## amorphous-SiO2/mostly crystalline HfO2 interface with an oxide layer of Ba and Lu in a 75:25 ratio
r2SCAN with HSE06's opening results
remark: a learned potential made the glass
calculated slab gap: 4.782 eV

## amorphous-SiO2/mostly crystalline HfO2 interface with an oxide layer of Gd and Ti in a 50:50 ratio
r2SCAN with HSE06's opening results
remark: a learned potential made the glass; 4f levels left out
calculated slab gap: 4.276 eV

## amorphous-SiO2/mostly crystalline HfO2 interface with an oxide layer of Ga and Sc in a 50:50 ratio
r2SCAN with HSE06's opening results
remark: a learned potential made the glass
calculated slab gap: 5.093 eV

## amorphous-SiO2/mostly crystalline HfO2 interface with an oxide layer of Ti and V in a 75:25 ratio
r2SCAN with HSE06's opening results
remark: a learned potential made the glass
calculated slab gap: 3.489 eV

## amorphous-SiO2/mostly crystalline HfO2 interface with an oxide layer of Be and In in a 75:25 ratio
r2SCAN with HSE06's opening results
remark: a learned potential made the glass
calculated slab gap: 4.577 eV

## amorphous-SiO2/mostly crystalline HfO2 interface with an oxide layer of Y at a dose of 10.9×10¹⁴ cations per cm²
r2SCAN with HSE06's opening results
remark: a learned potential made the glass; this method failed its lab check
calculated slab gap: 4.951 eV

## amorphous-SiO2/mostly crystalline HfO2 interface with an oxide layer of Pm at a dose of 3.6×10¹⁴ cations per cm²
r2SCAN with HSE06's opening results
remark: a learned potential made the glass; this method failed its lab check; 4f levels left out
calculated slab gap: 4.997 eV

## amorphous-SiO2/mostly crystalline HfO2 interface with an oxide layer of Y and Tl in a 75:25 ratio
r2SCAN with HSE06's opening results
remark: a learned potential made the glass
calculated slab gap: 4.479 eV

## amorphous-SiO2/mostly crystalline HfO2 interface with an oxide layer of Ac and Mg in a 75:25 ratio
r2SCAN with HSE06's opening results
remark: a learned potential made the glass
calculated slab gap: 4.789 eV

## amorphous-SiO2/mostly crystalline HfO2 interface with an oxide layer of Tb and Sc in a 75:25 ratio
r2SCAN with HSE06's opening results
remark: a learned potential made the glass; 4f levels left out
calculated slab gap: 4.939 eV

## amorphous-SiO2/mostly crystalline HfO2 interface with an oxide layer of Pr and Zr in a 50:50 ratio
r2SCAN with HSE06's opening results
remark: a learned potential made the glass; 4f levels left out
calculated slab gap: 5.071 eV

## amorphous-SiO2/mostly crystalline HfO2 interface with an oxide layer of Ho and Lu in a 50:50 ratio
r2SCAN with HSE06's opening results
remark: a learned potential made the glass; 4f levels left out
calculated slab gap: 4.956 eV

## amorphous-SiO2/mostly crystalline HfO2 interface with an oxide layer of Gd at a dose of 3.6×10¹⁴ cations per cm²
r2SCAN with HSE06's opening results
remark: a learned potential made the glass; this method failed its lab check; 4f levels left out
calculated slab gap: 4.973 eV

## amorphous-SiO2/mostly crystalline HfO2 interface with an oxide layer of Rb and Ga in a 75:25 ratio
r2SCAN with HSE06's opening results
remark: a learned potential made the glass
calculated slab gap: 4.183 eV

## a-SiO2/largely crystalline HfO2 stack with a dipole layer of 50% Gd/50% Sm oxide, 3.6×10¹⁴ cations cm⁻²
r2SCAN with HSE06's opening results
remark: a learned potential made the glass; this method failed its lab check; 4f levels left out
calculated slab gap: 5.110 eV

## amorphous SiO2/largely crystalline HfO2 with an oxide layer of 75% Sn and 25% W
r2SCAN with HSE06's opening results
remark: a learned potential made the glass
calculated slab gap: 3.585 eV